Simulation summary

Crystal & Space group & Theory & Calculated E$_{g}$^dir [eV] \\
\hline
SbF$_{3}$ & Fm-3m & GW (G0W0 from PBE) & 4.903 \\